Calculated properties

GGA-PBEsol gives a neutral nickel-on-cobalt antisite defect (NiCo) (site 1 of 2) in monoclinic Co3Ni4Cu [P2/m] (32-atom cell, from the pure elements) a defect formation enthalpy ΔHf of -0.12 eV.
vdW-DF2 predicts that the (100) surface of Zr3Al2 [P42/mnm] (15.2 Å film) has a vacuum work function of 3.92 eV.
r²SCAN predicts that a substitutional tin impurity at the bismuth site (SnBi) (6-fold site) in triclinic MnBi2Te4 [P-1] (1 in 8) (remark: not the ground state) has a net magnetic moment of the simulation cell (spin only) of 19 Bohr magnetons and a largest local magnetic moment (spin contribution) of 4.523 Bohr magnetons.
rev-vdW-DF2 predicts that D019 Ti3Sn [P63/mmc] has a N(E) within ~0.2 eV of EF of 1.128 states/eV per atom.
HSE gives CoZnSn [Ama2] a computed E_gap of 0.00 eV.
r²SCAN gives rhombohedral Sn2Ge2STe3 [R3m] a computed largest Eg near the Fermi energy of 0.483 eV and a computed HOMO-LUMO energy gap ΔEHL of 0.483 eV.
r2SCAN+D3(BJ) predicts that a neutral vacant tin site (VSn) (site 1 of 3) in triclinic CdSnO2 [P1] (24-atom cell) (remark: doubtful) has a net magnetic moment of the simulation cell (spin only) of 0.149 Bohr magnetons and a largest local magnetic moment (spin contribution) of 0.065 Bohr magnetons.
r²SCAN predicts that a substitutional cobalt impurity at the zirconium site (CoZr) in scheelite-type zirconium germanate (25% Co) has a net magnetic moment of the simulation cell (spin only) of 5 Bohr magnetons and a largest local magnetic moment (spin contribution) of 3.204 Bohr magnetons.
HSE predicts that a monoclinic Y6BSe3S2(010) slab [C2/m] (11.7 Å film) (remark: doubtful: it includes the strain energy of another functional's geometry) has a surface energy σ of 0.92 J m⁻².
r²SCAN predicts that rhombohedral potassium trifluorostannate(II) [R-3] has a computed E_gap of 4.10 eV.
r²SCAN gives orthorhombic Na2AgI2Cl [Immm] a Debye temperature from elastic constants of 168.7 K.
GGA-PBEsol gives a hexagonal Pt2Te(10-10) slab [P6_3/mmc] (13.5 Å film) a surface energy σ of 1.55 J m⁻².
r2SCAN+rVV10 predicts that the (001) surface of V4W5 [C2/m] (19.5 Å film) has a vacuum work function of 3.64 eV.
HSE predicts that a trigonal Pb2SnSTe2(11-20) slab [P3m1] (4.4 Å film) has a computed E_gap of 1.84 eV.
GGA-PBEsol predicts that Fe4Al3Si [P4/mmm] has a cell parameter a of 2.805 Å and a lattice parameter c of 11.32 Å.
GGA-PBEsol predicts that a (100) thin film of Ba3Pd7In2 (about 14 Å thick (on the ordered crystal's own axes)) (remark: doubtful: a label or description may not fit the structure that was computed) has a N(E) within ~0.2 eV of EF of 0.483 states/eV per atom.